Relaxed structures from a DFT study of SiH2I2 adsorbed on Si-terminated tetragonal MoSi2(112) precovered with 3.6 (Cp) per nm²

They can include metastable forms and reference structures, such as a clean host or a free molecule. Learned potentials proposed many of the starting structures, and made any amorphous part.

A slab (C30H32I2Mo32Si81), relaxed in rev-vdW-DF2 with the first 64 atoms held:
177
Lattice="12.8556 0 0 -0.0108 12.8556 0 0 0 30" pbc="T T F"
Si 0.033 0.033 6
Si 6.461 0.033 6
Si 3.244 3.247 6
Si 9.672 3.247 6
Si 0.028 6.461 6
Si 6.456 6.461 6
Si 3.239 9.675 6
Si 9.667 9.675 6
Si 4.03 0.817 6.673
Si 10.458 0.817 6.673
Si 0.814 4.031 6.673
Si 7.242 4.031 6.673
Si 4.025 7.245 6.673
Si 10.453 7.245 6.673
Si 0.808 10.459 6.673
Si 7.236 10.459 6.673
Mo 1.63 1.631 7.321
Mo 8.058 1.631 7.321
Mo 4.841 4.845 7.321
Mo 11.269 4.845 7.321
Mo 1.624 8.059 7.321
Mo 8.052 8.059 7.321
Mo 4.836 11.273 7.321
Mo 11.263 11.273 7.321
Si 5.657 2.445 7.968
Si 12.085 2.445 7.968
Si 2.44 5.659 7.968
Si 8.868 5.659 7.968
Si 5.652 8.873 7.968
Si 12.079 8.873 7.968
Si 2.435 12.087 7.968
Si 8.863 12.087 7.968
Si 0.015 0.015 8.641
Si 6.443 0.015 8.641
Si 3.226 3.229 8.641
Si 9.654 3.229 8.641
Si 0.01 6.443 8.641
Si 6.438 6.443 8.641
Si 3.221 9.657 8.641
Si 9.649 9.657 8.641
Mo 4.042 0.829 9.289
Mo 10.47 0.829 9.289
Mo 0.826 4.043 9.289
Mo 7.253 4.043 9.289
Mo 4.037 7.257 9.289
Mo 10.465 7.257 9.289
Mo 0.82 10.471 9.289
Mo 7.248 10.471 9.289
Si 1.642 1.643 9.937
Si 8.069 1.643 9.937
Si 4.853 4.857 9.937
Si 11.281 4.857 9.937
Si 1.636 8.071 9.937
Si 8.064 8.071 9.937
Si 4.847 11.285 9.937
Si 11.275 11.285 9.937
Si 5.639 2.427 10.609
Si 12.066 2.427 10.609
Si 2.422 5.641 10.609
Si 8.85 5.641 10.609
Si 5.633 8.855 10.609
Si 12.061 8.855 10.609
Si 2.417 12.069 10.609
Si 8.845 12.069 10.609
Mo 0.015 0.024 11.241
Mo 3.226 3.226 11.245
Mo 0.01 6.451 11.243
Mo 3.221 9.655 11.246
Mo 6.441 0.014 11.261
Mo 9.661 3.227 11.268
Mo 6.435 6.442 11.262
Mo 9.656 9.655 11.268
Si 0.803 4.025 11.836
Si 0.797 10.454 11.837
Si 4.029 0.811 11.86
Si 10.457 0.813 11.865
Si 7.235 4.032 11.871
Si 4.023 7.239 11.861
Si 10.451 7.241 11.864
Si 7.229 10.46 11.87
Si 1.646 1.619 12.735
Si 1.643 8.047 12.735
Si 8.048 8.058 12.75
Si 8.053 1.63 12.75
Si 4.846 4.845 12.764
Si 11.265 4.858 12.758
Si 4.841 11.274 12.767
Si 11.262 11.288 12.761
Mo 5.633 2.418 13.133
Mo 2.403 5.616 13.133
Mo 8.839 5.64 13.143
Mo 5.627 8.846 13.134
Mo 2.397 12.045 13.133
Mo 8.835 12.067 13.144
Mo 12.052 2.408 13.171
Mo 12.048 8.836 13.172
Si 0.032 0.037 13.848
Si 3.278 3.221 13.83
Si 0.026 6.464 13.845
Si 3.275 9.649 13.833
Si 6.465 0.038 13.861
Si 9.66 3.246 13.864
Si 6.457 6.466 13.863
Si 9.66 9.673 13.864
Si 0.819 3.975 14.281
Si 0.824 10.395 14.283
Si 3.999 0.765 14.453
Si 10.433 0.753 14.48
Si 7.223 3.981 14.47
Si 3.994 7.183 14.459
Si 10.434 7.17 14.476
Si 7.232 10.393 14.464
H 2.453 0.944 16.241
H 2.462 7.499 16.242
C 3.535 0.747 16.356
C 10.722 0.695 16.448
C 7.044 4.009 16.41
C 10.685 7.125 16.44
C 3.514 7.178 16.36
C 7.05 10.449 16.403
H 11.308 11.358 16.41
H 5.946 4.1 16.491
H 3.187 4.928 16.546
H 11.233 4.92 16.451
H 5.955 10.572 16.476
C 11.547 5.942 16.65
H 3.458 11.333 16.575
C 11.605 12.386 16.608
H 7.258 1.766 16.694
H 7.207 8.209 16.744
H 9.699 0.613 16.837
H 9.651 7.071 16.806
C 11.539 1.847 16.866
H 11.173 2.869 16.901
C 3.668 5.819 16.948
H 7.589 6.145 16.946
C 11.513 8.264 16.871
H 11.172 9.296 16.866
H 7.645 12.583 16.887
C 7.607 2.757 16.975
C 7.58 9.197 16.999
C 3.845 12.28 16.954
C 12.843 12.835 17.003
H 4.209 2.798 17.071
C 7.782 5.086 17.104
C 12.774 6.366 17.096
H 4.416 9.126 17.115
C 7.813 11.524 17.071
C 12.801 1.413 17.169
C 4.244 1.72 17.216
C 12.751 7.806 17.233
C 4.32 8.05 17.245
H 0.866 12.213 17.176
H 0.778 5.732 17.313
H 0.78 2.04 17.486
H 0.732 8.42 17.57
C 8.576 3.08 17.878
C 8.558 9.52 17.893
C 8.704 10.964 17.938
C 8.685 4.527 17.958
C 4.501 5.901 18.024
C 4.682 12.473 18.013
C 4.933 1.04 18.176
C 4.908 7.283 18.206
H 9.179 2.38 18.456
H 9.145 8.818 18.485
H 9.387 5.063 18.597
H 9.414 11.504 18.565
H 5.122 11.696 18.639
H 4.827 5.071 18.651
H 5.576 1.481 18.937
H 5.586 7.637 18.982
H 11.441 10.003 19.369
I 1.735 10.591 19.846
Si 12.216 10.646 20.462
I 11.395 0.083 20.745
H 12.05 9.932 21.754

A slab (C30H32I2Mo32Si81), relaxed in rev-vdW-DF2 with the first 64 atoms held:
177
Lattice="12.8556 0 0 -0.0108 12.8556 0 0 0 30" pbc="T T F"
Si 0.033 0.033 6
Si 6.461 0.033 6
Si 3.244 3.247 6
Si 9.672 3.247 6
Si 0.028 6.461 6
Si 6.456 6.461 6
Si 3.239 9.675 6
Si 9.667 9.675 6
Si 4.03 0.817 6.673
Si 10.458 0.817 6.673
Si 0.814 4.031 6.673
Si 7.242 4.031 6.673
Si 4.025 7.245 6.673
Si 10.453 7.245 6.673
Si 0.808 10.459 6.673
Si 7.236 10.459 6.673
Mo 1.63 1.631 7.321
Mo 8.058 1.631 7.321
Mo 4.841 4.845 7.321
Mo 11.269 4.845 7.321
Mo 1.624 8.059 7.321
Mo 8.052 8.059 7.321
Mo 4.836 11.273 7.321
Mo 11.263 11.273 7.321
Si 5.657 2.445 7.968
Si 12.085 2.445 7.968
Si 2.44 5.659 7.968
Si 8.868 5.659 7.968
Si 5.652 8.873 7.968
Si 12.079 8.873 7.968
Si 2.435 12.087 7.968
Si 8.863 12.087 7.968
Si 0.015 0.015 8.641
Si 6.443 0.015 8.641
Si 3.226 3.229 8.641
Si 9.654 3.229 8.641
Si 0.01 6.443 8.641
Si 6.438 6.443 8.641
Si 3.221 9.657 8.641
Si 9.649 9.657 8.641
Mo 4.042 0.829 9.289
Mo 10.47 0.829 9.289
Mo 0.826 4.043 9.289
Mo 7.253 4.043 9.289
Mo 4.037 7.257 9.289
Mo 10.465 7.257 9.289
Mo 0.82 10.471 9.289
Mo 7.248 10.471 9.289
Si 1.642 1.643 9.937
Si 8.069 1.643 9.937
Si 4.853 4.857 9.937
Si 11.281 4.857 9.937
Si 1.636 8.071 9.937
Si 8.064 8.071 9.937
Si 4.847 11.285 9.937
Si 11.275 11.285 9.937
Si 5.639 2.427 10.609
Si 12.066 2.427 10.609
Si 2.422 5.641 10.609
Si 8.85 5.641 10.609
Si 5.633 8.855 10.609
Si 12.061 8.855 10.609
Si 2.417 12.069 10.609
Si 8.845 12.069 10.609
Mo 0.015 0.024 11.241
Mo 3.226 3.226 11.245
Mo 0.01 6.451 11.243
Mo 3.221 9.655 11.245
Mo 6.441 0.015 11.261
Mo 9.661 3.228 11.268
Mo 6.435 6.442 11.262
Mo 9.656 9.655 11.268
Si 0.804 4.024 11.836
Si 0.797 10.455 11.837
Si 4.029 0.811 11.861
Si 10.457 0.813 11.865
Si 7.235 4.033 11.871
Si 4.022 7.24 11.861
Si 10.45 7.242 11.864
Si 7.228 10.461 11.869
Si 1.646 1.62 12.736
Si 8.053 1.63 12.749
Si 1.642 8.047 12.733
Si 8.047 8.059 12.749
Si 4.846 4.845 12.765
Si 11.265 4.859 12.758
Si 4.84 11.275 12.767
Si 11.262 11.288 12.762
Mo 5.633 2.419 13.133
Mo 2.403 5.616 13.133
Mo 8.839 5.64 13.144
Mo 5.626 8.845 13.132
Mo 2.396 12.046 13.133
Mo 8.835 12.067 13.144
Mo 12.051 2.409 13.172
Mo 12.049 8.836 13.171
Si 0.029 0.04 13.849
Si 3.277 3.222 13.831
Si 0.026 6.465 13.845
Si 3.272 9.65 13.832
Si 6.463 0.038 13.861
Si 9.659 3.248 13.864
Si 6.455 6.467 13.863
Si 9.66 9.673 13.864
Si 0.812 3.982 14.281
Si 0.823 10.396 14.282
Si 3.992 0.772 14.455
Si 10.427 0.76 14.479
Si 7.223 3.981 14.47
Si 3.992 7.185 14.457
Si 10.434 7.173 14.477
Si 7.228 10.395 14.461
H 2.452 0.968 16.246
H 2.449 7.469 16.238
C 3.53 0.748 16.359
C 10.715 0.706 16.449
C 7.043 4.015 16.411
C 10.692 7.126 16.44
C 3.511 7.182 16.358
C 7.044 10.445 16.399
H 11.321 11.374 16.414
H 5.946 4.113 16.49
H 11.246 4.922 16.456
H 5.948 10.555 16.472
H 3.255 4.925 16.563
H 3.408 11.334 16.553
C 11.608 12.406 16.61
H 7.243 1.773 16.706
C 11.557 5.946 16.653
H 7.227 8.207 16.737
H 9.692 0.617 16.836
H 9.659 7.069 16.81
C 11.521 1.865 16.863
H 11.144 2.884 16.897
H 7.599 6.15 16.939
C 11.517 8.268 16.872
H 11.173 9.299 16.862
C 3.813 12.268 16.943
H 7.618 12.586 16.882
C 12.854 0.011 17.001
C 7.597 2.763 16.983
C 3.709 5.834 16.957
C 7.59 9.199 16.993
H 4.245 2.777 17.099
C 7.786 5.091 17.102
C 12.781 6.374 17.104
H 4.349 9.165 17.096
C 7.796 11.529 17.066
C 12.789 1.445 17.164
C 4.257 1.696 17.23
C 12.754 7.814 17.239
C 4.29 8.087 17.234
H 0.874 12.255 17.17
H 0.786 5.741 17.325
H 0.762 2.081 17.477
H 0.733 8.429 17.577
C 8.566 3.084 17.887
C 8.567 9.532 17.884
C 8.696 10.979 17.929
C 8.684 4.53 17.96
C 4.542 5.952 18.03
C 4.653 12.433 18.005
C 4.931 0.993 18.184
C 4.905 7.348 18.2
H 9.163 2.382 18.469
H 9.163 8.836 18.475
H 9.387 5.066 18.599
H 9.4 11.527 18.555
H 5.076 11.64 18.622
H 4.899 5.137 18.661
H 5.583 1.413 18.95
H 5.573 7.73 18.972
H 11.44 10.189 19.169
I 1.685 10.738 19.919
Si 12.127 10.755 20.356
I 11.279 0.168 20.734
H 11.863 9.953 21.578

A slab (C30H32I2Mo32Si81), relaxed in rev-vdW-DF2 with the first 64 atoms held:
177
Lattice="12.8556 0 0 -0.0108 12.8556 0 0 0 30" pbc="T T F"
Si 0.033 0.033 6
Si 6.461 0.033 6
Si 3.244 3.247 6
Si 9.672 3.247 6
Si 0.028 6.461 6
Si 6.456 6.461 6
Si 3.239 9.675 6
Si 9.667 9.675 6
Si 4.03 0.817 6.673
Si 10.458 0.817 6.673
Si 0.814 4.031 6.673
Si 7.242 4.031 6.673
Si 4.025 7.245 6.673
Si 10.453 7.245 6.673
Si 0.808 10.459 6.673
Si 7.236 10.459 6.673
Mo 1.63 1.631 7.321
Mo 8.058 1.631 7.321
Mo 4.841 4.845 7.321
Mo 11.269 4.845 7.321
Mo 1.624 8.059 7.321
Mo 8.052 8.059 7.321
Mo 4.836 11.273 7.321
Mo 11.263 11.273 7.321
Si 5.657 2.445 7.968
Si 12.085 2.445 7.968
Si 2.44 5.659 7.968
Si 8.868 5.659 7.968
Si 5.652 8.873 7.968
Si 12.079 8.873 7.968
Si 2.435 12.087 7.968
Si 8.863 12.087 7.968
Si 0.015 0.015 8.641
Si 6.443 0.015 8.641
Si 3.226 3.229 8.641
Si 9.654 3.229 8.641
Si 0.01 6.443 8.641
Si 6.438 6.443 8.641
Si 3.221 9.657 8.641
Si 9.649 9.657 8.641
Mo 4.042 0.829 9.289
Mo 10.47 0.829 9.289
Mo 0.826 4.043 9.289
Mo 7.253 4.043 9.289
Mo 4.037 7.257 9.289
Mo 10.465 7.257 9.289
Mo 0.82 10.471 9.289
Mo 7.248 10.471 9.289
Si 1.642 1.643 9.937
Si 8.069 1.643 9.937
Si 4.853 4.857 9.937
Si 11.281 4.857 9.937
Si 1.636 8.071 9.937
Si 8.064 8.071 9.937
Si 4.847 11.285 9.937
Si 11.275 11.285 9.937
Si 5.639 2.427 10.609
Si 12.066 2.427 10.609
Si 2.422 5.641 10.609
Si 8.85 5.641 10.609
Si 5.633 8.855 10.609
Si 12.061 8.855 10.609
Si 2.417 12.069 10.609
Si 8.845 12.069 10.609
Mo 0.015 0.023 11.242
Mo 3.227 3.226 11.244
Mo 0.009 6.451 11.243
Mo 3.221 9.653 11.247
Mo 6.441 0.014 11.262
Mo 9.662 3.227 11.268
Mo 6.436 6.442 11.262
Mo 9.656 9.655 11.268
Si 0.803 4.025 11.836
Si 0.797 10.453 11.837
Si 4.03 0.811 11.86
Si 10.457 0.813 11.865
Si 7.235 4.031 11.87
Si 4.021 7.242 11.862
Si 10.45 7.241 11.863
Si 7.23 10.46 11.873
Si 1.649 1.618 12.734
Si 1.642 8.046 12.739
Si 8.048 8.058 12.746
Si 8.055 1.629 12.751
Si 4.847 4.844 12.758
Si 11.266 4.856 12.757
Si 4.84 11.273 12.767
Si 11.262 11.286 12.761
Mo 5.633 2.418 13.133
Mo 2.403 5.614 13.133
Mo 8.838 5.638 13.142
Mo 5.629 8.845 13.136
Mo 2.398 12.045 13.131
Mo 8.836 12.068 13.144
Mo 12.054 2.408 13.171
Mo 12.046 8.835 13.173
Si 0.037 0.033 13.846
Si 3.282 3.219 13.831
Si 0.028 6.462 13.846
Si 3.281 9.641 13.838
Si 6.464 0.036 13.863
Si 9.665 3.242 13.864
Si 6.468 6.461 13.861
Si 9.658 9.672 13.862
Si 0.833 3.959 14.28
Si 0.837 10.386 14.283
Si 10.453 0.737 14.481
Si 3.999 0.76 14.451
Si 7.24 3.959 14.468
Si 4.041 7.13 14.454
Si 10.435 7.16 14.47
Si 7.236 10.398 14.473
H 2.444 0.978 16.227
C 3.518 0.743 16.348
H 2.544 7.511 16.251
C 10.725 0.69 16.442
C 7.051 4.009 16.406
C 3.581 7.142 16.363
C 10.695 7.119 16.444
C 7.077 10.452 16.415
H 11.283 11.344 16.436
H 5.955 4.124 16.482
H 11.268 4.922 16.469
H 5.982 10.57 16.503
H 3.369 11.33 16.54
H 3.148 4.912 16.582
C 11.578 5.952 16.63
C 11.589 12.368 16.64
H 7.217 1.766 16.715
H 7.266 8.21 16.73
H 9.697 0.621 16.821
H 9.666 7.057 16.817
C 11.523 8.275 16.814
H 11.168 9.302 16.82
C 11.544 1.832 16.889
H 11.192 2.86 16.905
H 7.636 6.139 16.921
C 3.774 12.26 16.939
H 7.65 12.588 16.918
C 7.588 2.752 16.985
C 3.676 5.785 16.966
C 12.826 6.401 16.996
C 7.625 9.201 16.997
H 4.261 2.762 17.087
C 7.809 5.079 17.09
C 12.788 7.84 17.101
H 4.602 9.047 17.07
C 7.832 11.53 17.09
C 12.81 12.798 17.096
C 4.253 1.682 17.223
H 0.847 5.78 17.177
C 4.443 7.982 17.225
C 12.782 1.38 17.253
H 0.782 8.478 17.339
H 0.816 12.166 17.315
H 0.756 1.994 17.606
C 8.563 3.065 17.885
C 8.603 9.526 17.89
C 8.731 10.971 17.949
C 8.701 4.51 17.95
C 4.527 5.837 18.03
C 4.604 12.414 18.01
C 4.905 0.97 18.186
C 5.008 7.198 18.187
H 2.47 9.903 18.399
H 9.152 2.36 18.47
H 9.202 8.828 18.475
H 9.412 5.038 18.587
H 9.442 11.506 18.579
H 5.003 11.618 18.639
H 4.819 5 18.664
H 5.718 7.528 18.946
H 5.554 1.381 18.959
H 2.045 7.812 19.639
Si 2.186 9.288 19.721
I 0.064 10.244 20.512
I 4.035 9.819 21.244

A slab (C30H32I2Mo32Si81), relaxed in rev-vdW-DF2 with the first 64 atoms held:
177
Lattice="12.8556 0 0 -0.0108 12.8556 0 0 0 30" pbc="T T F"
Si 0.033 0.033 6
Si 6.461 0.033 6
Si 3.244 3.247 6
Si 9.672 3.247 6
Si 0.028 6.461 6
Si 6.456 6.461 6
Si 3.239 9.675 6
Si 9.667 9.675 6
Si 4.03 0.817 6.673
Si 10.458 0.817 6.673
Si 0.814 4.031 6.673
Si 7.242 4.031 6.673
Si 4.025 7.245 6.673
Si 10.453 7.245 6.673
Si 0.808 10.459 6.673
Si 7.236 10.459 6.673
Mo 1.63 1.631 7.321
Mo 8.058 1.631 7.321
Mo 4.841 4.845 7.321
Mo 11.269 4.845 7.321
Mo 1.624 8.059 7.321
Mo 8.052 8.059 7.321
Mo 4.836 11.273 7.321
Mo 11.263 11.273 7.321
Si 5.657 2.445 7.968
Si 12.085 2.445 7.968
Si 2.44 5.659 7.968
Si 8.868 5.659 7.968
Si 5.652 8.873 7.968
Si 12.079 8.873 7.968
Si 2.435 12.087 7.968
Si 8.863 12.087 7.968
Si 0.015 0.015 8.641
Si 6.443 0.015 8.641
Si 3.226 3.229 8.641
Si 9.654 3.229 8.641
Si 0.01 6.443 8.641
Si 6.438 6.443 8.641
Si 3.221 9.657 8.641
Si 9.649 9.657 8.641
Mo 4.042 0.829 9.289
Mo 10.47 0.829 9.289
Mo 0.826 4.043 9.289
Mo 7.253 4.043 9.289
Mo 4.037 7.257 9.289
Mo 10.465 7.257 9.289
Mo 0.82 10.471 9.289
Mo 7.248 10.471 9.289
Si 1.642 1.643 9.937
Si 8.069 1.643 9.937
Si 4.853 4.857 9.937
Si 11.281 4.857 9.937
Si 1.636 8.071 9.937
Si 8.064 8.071 9.937
Si 4.847 11.285 9.937
Si 11.275 11.285 9.937
Si 5.639 2.427 10.609
Si 12.066 2.427 10.609
Si 2.422 5.641 10.609
Si 8.85 5.641 10.609
Si 5.633 8.855 10.609
Si 12.061 8.855 10.609
Si 2.417 12.069 10.609
Si 8.845 12.069 10.609
Mo 0.015 0.024 11.243
Mo 3.227 3.226 11.248
Mo 0.01 6.451 11.242
Mo 3.221 9.655 11.243
Mo 6.441 0.014 11.262
Mo 9.661 3.228 11.268
Mo 6.436 6.442 11.261
Mo 9.656 9.655 11.267
Si 0.803 4.025 11.837
Si 0.798 10.453 11.835
Si 4.028 0.813 11.863
Si 10.456 0.813 11.863
Si 7.235 4.033 11.872
Si 4.025 7.237 11.859
Si 10.451 7.24 11.865
Si 7.229 10.459 11.869
Si 1.647 1.619 12.738
Si 8.053 1.631 12.746
Si 1.642 8.046 12.732
Si 4.846 4.846 12.77
Si 11.268 4.859 12.761
Si 8.049 8.057 12.751
Si 4.842 11.273 12.762
Si 11.261 11.287 12.758
Mo 5.634 2.417 13.136
Mo 2.404 5.618 13.133
Mo 8.842 5.64 13.144
Mo 5.627 8.846 13.131
Mo 2.396 12.043 13.133
Mo 8.833 12.066 13.143
Mo 12.052 2.408 13.172
Mo 12.049 8.836 13.171
Si 0.029 0.039 13.848
Si 3.285 3.216 13.84
Si 0.03 6.462 13.847
Si 3.271 9.652 13.826
Si 6.471 0.033 13.864
Si 9.661 3.247 13.862
Si 6.455 6.467 13.863
Si 9.662 9.67 13.862
Si 0.838 3.962 14.283
Si 0.81 10.404 14.279
Si 4.034 0.716 14.46
Si 10.425 0.753 14.471
Si 7.23 3.979 14.472
Si 3.97 7.217 14.453
Si 10.447 7.164 14.481
Si 7.24 10.382 14.465
H 2.406 7.357 16.224
H 2.554 1.089 16.286
C 3.587 0.702 16.374
C 10.687 0.703 16.444
C 7.072 4.027 16.414
H 11.332 4.933 16.448
C 10.721 7.123 16.443
C 3.494 7.208 16.351
C 7.057 10.418 16.401
H 11.273 11.368 16.446
H 5.978 4.151 16.504
H 5.962 10.542 16.478
H 3.123 11.328 16.53
H 3.522 4.941 16.614
C 11.617 5.964 16.645
C 11.571 12.399 16.62
H 7.24 1.782 16.73
H 7.192 8.172 16.698
H 9.658 0.627 16.816
C 11.502 1.864 16.832
H 11.136 2.887 16.843
H 9.695 7.037 16.822
H 7.666 6.157 16.917
C 11.519 8.283 16.879
H 11.147 9.304 16.889
C 3.67 12.18 16.93
H 7.67 12.537 16.925
C 12.823 0.002 16.994
C 7.608 2.77 16.997
C 3.865 5.911 16.976
C 7.575 9.151 16.975
H 4.077 9.299 17.032
C 12.771 1.44 17.122
H 4.62 2.577 17.139
C 7.838 5.097 17.09
C 12.833 6.42 17.091
C 7.827 11.474 17.092
C 4.473 1.505 17.245
C 12.769 7.858 17.238
C 4.153 8.226 17.199
H 0.84 12.242 17.164
H 0.85 5.803 17.305
H 0.753 2.087 17.384
H 0.733 8.492 17.578
C 8.586 3.086 17.892
C 8.73 4.53 17.95
C 8.548 9.448 17.882
C 4.683 6.16 18.04
C 8.708 10.89 17.953
C 4.551 12.188 17.972
C 5.059 0.683 18.163
C 4.859 7.594 18.179
H 9.175 2.382 18.479
H 9.123 8.732 18.47
H 9.444 5.059 18.581
H 4.847 11.329 18.574
H 9.423 11.406 18.594
H 5.145 5.412 18.685
H 5.784 0.981 18.919
H 5.474 8.075 18.938
H 2.158 0.557 19.022
I 2.208 3.734 19.728
Si 1.953 1.346 20.261
H 0.602 1.143 20.843
I 3.614 0.606 21.908

A slab (C30H32I2Mo32Si81), relaxed in rev-vdW-DF2 with the first 64 atoms held:
177
Lattice="12.8556 0 0 -0.0108 12.8556 0 0 0 30" pbc="T T F"
Si 0.033 0.033 6
Si 6.461 0.033 6
Si 3.244 3.247 6
Si 9.672 3.247 6
Si 0.028 6.461 6
Si 6.456 6.461 6
Si 3.239 9.675 6
Si 9.667 9.675 6
Si 4.03 0.817 6.672
Si 10.458 0.817 6.672
Si 0.814 4.031 6.672
Si 7.242 4.031 6.672
Si 4.025 7.245 6.672
Si 10.453 7.245 6.672
Si 0.808 10.459 6.672
Si 7.236 10.459 6.672
Mo 1.63 1.631 7.32
Mo 8.058 1.631 7.32
Mo 4.841 4.845 7.32
Mo 11.269 4.845 7.32
Mo 1.624 8.059 7.32
Mo 8.052 8.059 7.32
Mo 4.836 11.273 7.32
Mo 11.263 11.273 7.32
Si 5.657 2.445 7.968
Si 12.085 2.445 7.968
Si 2.44 5.659 7.968
Si 8.868 5.659 7.968
Si 5.652 8.873 7.968
Si 12.079 8.873 7.968
Si 2.435 12.087 7.968
Si 8.863 12.087 7.968
Si 0.015 0.015 8.641
Si 6.443 0.015 8.641
Si 3.226 3.229 8.641
Si 9.654 3.229 8.641
Si 0.01 6.443 8.641
Si 6.438 6.443 8.641
Si 3.221 9.657 8.641
Si 9.649 9.657 8.641
Mo 4.042 0.829 9.289
Mo 10.47 0.829 9.289
Mo 0.826 4.043 9.289
Mo 7.253 4.043 9.289
Mo 4.037 7.257 9.289
Mo 10.465 7.257 9.289
Mo 0.82 10.471 9.289
Mo 7.248 10.471 9.289
Si 1.642 1.643 9.937
Si 8.069 1.643 9.937
Si 4.853 4.857 9.937
Si 11.281 4.857 9.937
Si 1.636 8.071 9.937
Si 8.064 8.071 9.937
Si 4.848 11.285 9.937
Si 11.275 11.285 9.937
Si 5.639 2.427 10.609
Si 12.066 2.427 10.609
Si 2.422 5.641 10.609
Si 8.85 5.641 10.609
Si 5.633 8.855 10.609
Si 12.061 8.855 10.609
Si 2.417 12.068 10.609
Si 8.844 12.068 10.609
Mo 0.015 0.024 11.241
Mo 3.226 3.227 11.245
Mo 0.009 6.451 11.243
Mo 3.221 9.655 11.245
Mo 6.441 0.015 11.261
Mo 9.661 3.228 11.268
Mo 6.435 6.443 11.262
Mo 9.656 9.655 11.268
Si 0.803 4.025 11.836
Si 0.798 10.454 11.837
Si 4.029 0.811 11.86
Si 10.456 0.813 11.865
Si 7.235 4.032 11.871
Si 4.023 7.24 11.861
Si 10.45 7.242 11.864
Si 7.229 10.46 11.87
Si 1.646 1.619 12.735
Si 1.642 8.048 12.735
Si 8.053 1.632 12.751
Si 4.845 4.846 12.764
Si 11.265 4.859 12.758
Si 8.048 8.058 12.751
Si 4.841 11.275 12.768
Si 11.261 11.289 12.761
Mo 5.632 2.42 13.133
Mo 2.402 5.617 13.133
Mo 8.839 5.64 13.143
Mo 5.627 8.846 13.133
Mo 2.397 12.045 13.134
Mo 8.834 12.068 13.144
Mo 12.053 2.409 13.171
Mo 12.048 8.837 13.172
Si 0.029 0.039 13.848
Si 3.275 3.224 13.829
Si 0.024 6.467 13.845
Si 3.272 9.651 13.832
Si 6.461 0.04 13.861
Si 9.658 3.248 13.865
Si 6.455 6.467 13.862
Si 9.658 9.675 13.863
Si 0.811 3.983 14.281
Si 0.816 10.403 14.283
Si 3.987 0.778 14.454
Si 10.427 0.761 14.48
Si 7.214 3.99 14.47
Si 3.984 7.192 14.458
Si 10.429 7.176 14.475
Si 7.224 10.402 14.464
H 2.443 0.948 16.243
H 2.451 7.497 16.242
C 10.717 0.705 16.447
C 3.526 0.758 16.357
C 7.037 4.015 16.411
C 10.68 7.131 16.439
C 3.507 7.184 16.36
C 7.043 10.455 16.402
H 11.304 11.367 16.411
H 5.939 4.099 16.493
H 3.196 4.932 16.549
H 11.242 4.93 16.456
H 5.948 10.578 16.475
H 3.464 11.344 16.574
C 11.601 12.396 16.61
H 7.265 1.774 16.695
C 11.55 5.955 16.652
H 7.201 8.214 16.736
H 9.694 0.622 16.837
H 9.646 7.07 16.805
C 11.533 1.856 16.867
H 11.166 2.879 16.899
C 3.671 5.827 16.95
H 7.568 6.155 16.946
C 11.5 8.277 16.868
H 11.152 9.307 16.859
H 7.637 12.587 16.893
C 7.608 2.767 16.975
C 7.573 9.202 16.996
C 3.845 12.292 16.954
C 12.837 12.845 17.009
H 4.187 2.813 17.074
C 7.769 5.098 17.104
C 12.774 6.389 17.098
H 4.394 9.139 17.111
C 7.805 11.528 17.074
C 12.794 1.424 17.174
C 4.229 1.734 17.217
C 12.741 7.829 17.231
C 4.306 8.062 17.243
H 0.86 12.225 17.184
H 0.782 5.76 17.317
H 0.772 2.051 17.493
H 0.719 8.448 17.565
C 8.576 3.097 17.878
C 8.549 9.522 17.893
C 8.695 10.967 17.941
C 8.676 4.544 17.957
C 4.504 5.916 18.025
C 4.682 12.491 18.012
C 4.923 1.059 18.177
C 4.901 7.302 18.205
H 9.184 2.4 18.455
H 9.135 8.819 18.484
H 9.375 5.085 18.596
H 9.403 11.506 18.571
H 5.128 11.716 18.637
H 4.838 5.09 18.652
H 5.564 1.503 18.937
H 5.576 7.662 18.98
H 11.454 10.077 19.272
I 1.738 10.619 19.852
Si 12.203 10.674 20.406
I 11.39 0.104 20.752
H 11.997 9.913 21.666
